Calculated properties

PBEsol predicts that a neutral Pt antisite on the Se site in PtSeTe in P2_1/m (24-atom supercell) has a DOS within ~0.4 eV of EF of 0.302 states/eV per atom.
LDA gives Sr2Cu6As5 in I4/mmm a DOS within ~0.4 eV of EF of 0.310 states/eV per atom.